At the optB86b-vdW level, the v_Pb^{0} defect in trigonal BaPb2S3 (space group P-3m1) (supercell size: 24 atoms, reference: pure elements) (remark: doubtful: it includes the strain energy of another functional's geometry) shows a formation enthalpy of 3.19 eV.
At the LDA level, Ru substituting for Co in FeCoNiAl (space group F-43m) (1 in 8) shows a DOS near E_F (about ±0.4 eV) of 1.041 states/eV per atom, a degree of spin polarisation around E_F of -55.25 % and a largest local magnetic moment (spin contribution) of 2.562 μB.
At the optB88-vdW level, the (010) surface of orthorhombic CaCu2GaGe (space group Imm2) (12.2 Å thick film) shows an E_vac − E_F of 3.89 eV.
According to HSE06, Cd substituting for Ta in monoclinic LaTaO4 (space group P21/c) (1 in 4) (remark: doubtful: the cell isn't fully relaxed) has a calculated widest gap in the density of states around E_F of 2.600 eV, a calculated E_gap (HOMO-LUMO) of 1.320 eV, a total spin moment m_s of the cell of 3 μB and a largest local magnetic moment (spin contribution) of 0.772 μB.
According to HSE06, I substituting for Te in La5Co2Te (space group Fmmm) (1 in 4) has a DOS near E_F (about ±0.4 eV) of 0.730 states/eV per atom.
At the PBEsol level, BaSn2O3 (space group C2/c) shows a calculated E_g^dir of 1.523 eV.
According to HSE06, monoclinic CsBiO2 (space group C2/c) has a unit-cell parameter a of 8.372 Å, a b-axis lattice constant of 9.718 Å and a c-axis length of 5.965 Å.
According to PBEsol, the (11-20) surface of BaCuSi (space group P-6m2) (6.2 Å film) has a γ_surf of 0.85 J/m^2.
At the vdW-DF-cx level, trigonal Pt2AuAg3 (space group P-3m1) (remark: doubtful: it includes the strain energy of another functional's geometry) shows an enthalpy of formation of -0.04 eV atom⁻¹.
According to r²SCAN+D3(BJ), the (010) surface of orthorhombic Ta3W2C5 (space group Immm) (6.6 Å thick film) (remark: doubtful: it includes the strain energy of another functional's geometry) has a γ_surf of 1.96 J/m^2.
At the PET-OMat-S (machine-learned potential) level, Sb substituting for Te in Rb2Cu2HfTe4 (space group C222) (1 in 16) shows a ΔE_sub of 1.52 eV.
According to mBEEF, orthorhombic Cu2In3GaTe8 (space group F222) (remark: doubtful: it includes the strain energy of another functional's geometry) has a CuGa2Te4–CuIn2Te4 mixing energy (P-42m endmembers as reference) of 4.642 meV atom⁻¹.
According to HSE06, the (110) surface of tetragonal TiTaNbRu3 (space group P4mm) (6.5 Å thick film) (remark: doubtful: it includes the strain energy of another functional's geometry) has a γ_surf of 2.64 J/m^2.
According to r2SCAN, the (110) surface of MgMnRhPt (space group F-43m) (6.5 Å film) has an E_vac − E_F of 4.40 eV.
According to r2SCAN, the v_Ag^{0} defect (8-fold site) in tetragonal BaAg3In4 (space group P4/mmm) (32-atom simulation cell) has a mean outward displacement of first-shell atoms from the defect site of -0.160 Å and a maximum atomic displacement in the host lattice of 0.161 Å.
At the HSE06 level, hexagonal tungsten(VI) oxide (WO3) (space group P63cm) shows a unit-cell parameter a of 7.381 Å and a c-axis length of 7.656 Å.
According to r²SCAN+SOC, orthorhombic SrPdIn (space group Pnma) has a DOS near E_F (about ±0.4 eV) of 0.504 states/eV per atom.
At the r²SCAN+SOC level, Sb substituting for Si in Co2AlSi2 (space group P-3m1) (1 in 18) shows a DOS near E_F (about ±0.4 eV) of 0.301 states/eV per atom.
According to MS1, the (0001) surface of Sc4HfAl2 (space group R-3m) (21.8 Å film) has an E_vac − E_F of 2.91 eV.
At the r2SCAN level, the (11-20) surface of rhombohedral Cs2K2HgSb2 (space group R-3m) (9.1 Å thick film) shows an electron affinity χ of 2.06 eV.
At the r²SCAN+D3(BJ) level, tetragonal TaIr3Si2 (space group P4/mmm) shows a DOS near E_F (about ±0.4 eV) of 0.428 states/eV per atom.
At the mBEEF level, triclinic La6Pd9Au3Si2Sb10 (space group P1) (pair arrangement: intermediate) (remark: doubtful: it includes the strain energy of another functional's geometry) shows a pair interaction energy (negative = attractive) of -0.181 eV.
At the r2SCAN level, Sn substituting for Bi in Sc4BiAs2 (space group P21/m) (1 in 4) shows a ΔE_sub of 0.24 eV.
According to TM, the Ga_Sn defect in hexagonal Mg3RuPd2Sn3 (space group P-62m) (1 out of 9) (remark: doubtful: it includes the strain energy of another functional's geometry) has a ΔE_sub of 0.13 eV.